We ran DFT (r2SCAN) on HfO2 [C2/m] and found that its average distance from the Hf site to its first coordination shell is 2.069 Å.
We ran DFT-LDA on HfSiC2 [Cm, No. 8] and found that its average distance from the Hf site to its first coordination shell is 2.215 Å.